Simulation summary

Formula  Functional  Remark  ε$_s$
amorphous 49.2Ta$_2$O$_5$-17.5Al$_2$O$_3$-23.3SiO$_2$-10TiO$_2$ (mol%)  r²SCAN  a learned potential made the glass  15.2
amorphous 41.1In$_2$O$_3$-14Ga$_2$O$_3$-23.3ZnO-21.7SnO$_2$ (mol%)  r²SCAN  a learned potential made the glass  14.7
amorphous 64.2SnO$_2$-16.7Ga$_2$O$_3$-6.8In$_2$O$_3$-12.3ZnO (mol%)  r²SCAN  a learned potential made the glass  13.6
amorphous In39Sn35Zr26 oxide  r²SCAN  a learned potential made the glass  17.7
amorphous Zr63Hf22La15 oxide  r²SCAN  a learned potential made the glass  22.4
amorphous 79.5SiO$_2$-14.5B$_2$O$_3$-6P$_2$O$_5$ (mol%)  r²SCAN  a learned potential made the glass  3.82
amorphous Ge$_{23}$Se$_{46}$S$_{31}$  r²SCAN  a learned potential made the glass  6.63
amorphous 42.1ZrO$_2$-40.9HfO$_2$-17Al$_2$O$_3$ (mol%)  r²SCAN  a learned potential made the glass  18.8
amorphous Zn41Si30In29 oxide  r²SCAN  a learned potential made the glass  10.6
amorphous 61.8Al$_2$O$_3$-20Y$_2$O$_3$-18.2SiO$_2$ (mol%)  r²SCAN  a learned potential made the glass  9.11
amorphous 24.2In$_2$O$_3$-48.4SnO$_2$-27.3ZnO (mol%)  r²SCAN  a learned potential made the glass  15.3
amorphous Ge$_{32}$Te$_{68}$  r²SCAN  a learned potential made the glass  28.5
amorphous 48.1Al$_2$O$_3$-51.9HfO$_2$ (mol%)  r²SCAN  a learned potential made the glass  12.3
amorphous Hf$_{0.75}$Zr$_{0.19}$Si$_{0.06}$O$_{0.878}$N$_{0.748}$  r²SCAN  a learned potential made the glass  24.2
amorphous In57Ga32Zn11 oxide  r²SCAN  a learned potential made the glass  14.3
amorphous 38.9Ta$_2$O$_5$-61.1SiO$_2$ (mol%)  r²SCAN  a learned potential made the glass  9.14
amorphous Hf74Al18La8 oxide  r²SCAN  a learned potential made the glass  18.6
amorphous 88SiO$_2$-12ZrO$_2$ (mol%)  r²SCAN  a learned potential made the glass  4.52
amorphous 56.9Al$_2$O$_3$-22.8SiO$_2$-14.6HfO$_2$-5.7La$_2$O$_3$ (mol%)  r²SCAN  a learned potential made the glass  9.54
amorphous 78Ta$_2$O$_5$-13La$_2$O$_3$-9Al$_2$O$_3$ (mol%)  r²SCAN  a learned potential made the glass  16.6
amorphous Al$_{0.39}$B$_{0.32}$Si$_{0.29}$O$_{0.674}$N$_{0.647}$  r²SCAN  a learned potential made the glass  8.04
amorphous 42.8HfO$_2$-41.6ZrO$_2$-15.6Y$_2$O$_3$ (mol%)  r²SCAN  a learned potential made the glass  22.0
amorphous 66.7SiO$_2$-13B$_2$O$_3$-20.3TiO$_2$ (mol%)  r²SCAN  a learned potential made the glass  4.47
amorphous Hf45Y31La24 oxynitride with 50% N  r²SCAN  a learned potential made the glass  22.6
amorphous 85.4HfO$_2$-10.4MgO-4.2La$_2$O$_3$ (mol%)  r²SCAN  a learned potential made the glass  19.9
amorphous In53Si24Sn23 oxide  r²SCAN  a learned potential made the glass  13.0
amorphous As$_{36}$Te$_{39}$Se$_{25}$  r²SCAN  a learned potential made the glass  18.7
amorphous 30.7Al$_2$O$_3$-45.8SiO$_2$-14.4TiO$_2$-9.2BaO (mol%)  r²SCAN  a learned potential made the glass  7.64
amorphous 71HfO$_2$-29SiO$_2$ (mol%)  r²SCAN  a learned potential made the glass  13.4
amorphous 75.4Ta$_2$O$_5$-24.6GeO$_2$ (mol%)  r²SCAN  a learned potential made the glass  16.1
amorphous Al$_{0.53}$Si$_{0.25}$B$_{0.22}$O$_{1.264}$N$_{0.241}$  r²SCAN  a learned potential made the glass  6.83
amorphous Al63Hf27Y10 oxide  r²SCAN  a learned potential made the glass  11.8